Simulation summary

crystal; symmetry; case; functional; remark; result
Cd3ZnSe2Te2; Cm; -1% uniaxial strain along [001]; PET-OMat-S+D3(BJ) (machine-learned potential); -; "E_strain 0.407 meV/atom; uniaxial normal stress (compression negative) -0.425 GPa"
bct Sn; I4/mmm; -3.6% uniaxial strain along [100]; r²SCAN; doubtful; E_strain 4.019 meV/atom
Ni3Co2Fe5; P4/mmm; +2.25% shear deformation between [001] and [110]; MACE-MPA-0 (machine-learned potential); -; "E_strain 1.829 meV/atom; shear stress τ 2.271 GPa"
WMoN2; P-6m2; +2.4% biaxial (10-10) strain at constant perpendicular cell length; PBEsol; doubtful; E_strain 31.34 meV/atom
39R-SiC; R3m; -1.5% biaxial strain in the (11-20) plane; MACE-MPA-0 (machine-learned potential); -; "E_strain 7.780 meV/atom; average in-plane stress (tensile positive) -8.054 GPa"
zirconium tetraiodide (ZrI4); C2/c; -2.25% biaxial (001) strain at constant perpendicular cell length; PET-OMAD-S+D3(BJ) (machine-learned potential); -; "E_strain 5.280 meV/atom; average in-plane stress (tensile positive) -1.203 GPa"
TiSiC2; R3m; uniaxial ε_[0001] = +3.6%, ε⊥ = 0; PET-OMAD-S (machine-learned potential); -; "E_strain 16.11 meV/atom; uniaxial normal stress (compression negative) 11.92 GPa"
InSc4N5; Immm; +3% biaxial (001) strain at constant perpendicular cell length; r²SCAN; -; "E_strain 30.66 meV/atom; average in-plane stress (tensile positive) 13.54 GPa"
cubic strontium titanate; -; under biaxial strain of +1.6% in the (001) plane; PBEsol; -; "E_strain 6.822 meV/atom; average in-plane stress (tensile positive) 5.814 GPa"
zinc telluride (ZnTe); P63mc; under biaxial strain of +1% in the (0001) plane; PET-MAD-S 1.6+D3(BJ) (machine-learned potential); -; "E_strain 1.690 meV/atom; average in-plane stress (tensile positive) 0.981 GPa"
PdPtSi; Amm2; under biaxial strain of +1.6% in the (001) plane; PET-MAD-S 1.6 (machine-learned potential); -; "E_strain 3.615 meV/atom; average in-plane stress (tensile positive) 2.435 GPa"
thallium bismuth sulfide (TlBiS2); R-3m; under biaxial strain of -0.75% in the (0001) plane; PBE; -; "E_strain 0.765 meV/atom; average in-plane stress (tensile positive) -0.558 GPa"